orthorhombic NiAs2 (No. 61)
functional: DFT-r2SCAN
crystallographic density D_x: 7.21 g/cm3
energy above the convex hull of competing phases: -53 meV per atom
cohesive energy per atom: 3.73 eV/atom
Fermi-level density of states: 0.14 per eV per atom
expt.: density = 7.244 g/cm³ (pararammelsbergite, 300 K)

Mo4PoTe7 (P-3m1)
functional: r2SCAN+rVV10
crystallographic density D_x: 7.89 g/cm3
energy above the convex hull of competing phases: 12 meV per atom
cohesive energy per atom: 3.90 eV/atom

orthorhombic LiBS2 (No. 33)
functional: DFT-r2SCAN
crystallographic density D_x: 2.28 g/cm3
energy above the convex hull of competing phases: 24 meV per atom
cohesive energy per atom: 4.32 eV/atom

rhombohedral Cs2Pt3 (No. 166)
functional: DFT-r2SCAN
crystallographic density D_x: 8.26 g/cm3
cohesive energy per atom: 3.77 eV/atom
Fermi-level density of states: 0.643 per eV per atom

tetragonal TiSiSe (No. 129)
functional: DFT-r2SCAN
crystallographic density D_x: 4.90 g/cm3
energy above the convex hull of competing phases: -2 meV per atom
cohesive energy per atom: 4.90 eV/atom
Fermi-level density of states: 0.23 per eV per atom

rhombohedral Pd4GaAl3 (No. 146)
functional: DFT-r2SCAN
crystallographic density D_x: 8.28 g/cm3
energy above the convex hull of competing phases: 2 meV per atom
cohesive energy per atom: 4.61 eV/atom
Fermi-level density of states: 0.25 per eV per atom

tetragonal RbGa3 (No. 119)
functional: r2SCAN+rVV10
crystallographic density D_x: 5.05 g/cm3
energy above the convex hull of competing phases: -52 meV per atom
cohesive energy per atom: 2.71 eV/atom

Mg8InBi6 (R-3)
functional: r2SCAN+rVV10
crystallographic density D_x: 6.13 g/cm3
energy above the convex hull of competing phases: 30 meV per atom
cohesive energy per atom: 2.41 eV/atom
Fermi-level density of states: 0.28 per eV per atom

rhombohedral BaCu9Al4 (No. 166)
functional: DFT-r2SCAN
crystallographic density D_x: 6.40 g/cm3
energy above the convex hull of competing phases: 68 meV per atom
cohesive energy per atom: 3.84 eV/atom
Fermi-level density of states: 0.31 per eV per atom

AgTiTaO5 (C2/m)
functional: DFT-r2SCAN
crystallographic density D_x: 5.80 g/cm3
energy above the convex hull of competing phases: 26 meV per atom
cohesive energy per atom: 6.33 eV/atom

cubic Cs3YF6 (No. 206)
functional: r2SCAN+rVV10
crystallographic density D_x: 3.98 g/cm3
energy above the convex hull of competing phases: 63 meV per atom
cohesive energy per atom: 4.76 eV/atom

tetragonal SrAl3Si (No. 129)
functional: DFT-r2SCAN
crystallographic density D_x: 3.07 g/cm3
energy above the convex hull of competing phases: 49 meV per atom
cohesive energy per atom: 3.71 eV/atom
Fermi-level density of states: 0.33 per eV per atom